formula	space group	method	remark	bulk modulus [GPa]	experiment
tetragonal Sc5Zn4Al	P4/mmm	HSE	-	79	-
tetragonal WCrPd4	P4/mmm	PET-OMat-S (machine-learned potential)	not the ground state	157	-
tetragonal ordered Ir3In0.5Al0.5	P4/mmm	GGA-PBEsol	-	291	-
tetragonal MoPt4Ni3	I4/mmm	EAM (force field)	-	208	-
monoclinic Nb2Hf2S7Te	Pm	rVV10	-	43	-
monoclinic Ir2Tl5	C2/c	PET-OMat-S (machine-learned potential)	-	54	-
rhombohedral Cd4Zn3S6Se	R3m	PET-OMat-S+D3(BJ) (machine-learned potential)	-	62	-
In2MoO6	I-42m	HSE	-	152	-
Fe2CoPtNi2	P4mm	GGA-PBEsol	-	224	-
Co3Al2	P4/mmm	MACE-MPA-0 (machine-learned potential)	-	190	-
orthorhombic MgSc3S	Cmmm	MACE-MPA-0 (machine-learned potential)	-	65	-
monoclinic C14H8S2	P21/c	r²SCAN+D3(BJ)	-	12	-
rhombohedral BiIn2FeO6	R3	r²SCAN	not the ground state	165	-
orthorhombic CsRb3P2Br10	Pmm2	GGA-PBEsol	-	11	-
Fe2CoPt2Ni	P4mm	GGA-PBEsol	-	231	-
trigonal Zn2Hg2SSe3	P3m1	PET-MAD-S 1.6 (machine-learned potential)	-	55	-
rhombohedral Cs2LuScTe4	R-3m	SevenNet-0 (machine-learned potential)	-	23	-
Cu2HgGeS4	P1	MACE-MPA-0 (machine-learned potential)	-	42	-
monoclinic BaSrZr3O8	Cm	MACE-MPA-0 (machine-learned potential)	-	98	-
Ba3SnO5	P-43m	GGA-PBEsol	doubtful: the cell is unstable against strain in DFT	72	-
tetragonal Ca3Re2O7	I4/mmm	PET-MAD-S 1.6 (machine-learned potential)	-	171	-
trigonal Cd2Mn2SeTe3	P3m1	MACE-MPA-0 (machine-learned potential)	-	38	-
monoclinic Au8Zn2In	C2/m	MACE-MPA-0 (machine-learned potential)	-	109	-
cubic CoAl2	Fm-3m	r²SCAN	-	127	-
tetragonal FeO	I4/mmm	r²SCAN	not the ground state	188	FeO (wüstite, Fm-3m): bulk modulus = 150 GPa (298 K, DAC XRD compression)
RhAu4	Immm	SevenNet-l3i5 (machine-learned potential)	-	147	-
tetragonal HgCd2S2Se	I4mm	MACE-MPA-0 (machine-learned potential)	-	64	-
cubic Ta5Ti3	Im-3m	PET-OMat-S (machine-learned potential)	-	148	-
LuNi2 Laves phase	Fd-3m	MACE-MPA-0 (machine-learned potential)	-	116	-
rhombohedral Ta2GaC	R-3m	PET-MAD-S 1.6 (machine-learned potential)	-	169	-
K2CuAuC4	P4/mmm	DFT-LDA	-	50	-
C12H24As2Te2	P-1	PET-OMAD-S+D3(BJ) (machine-learned potential)	-	11	-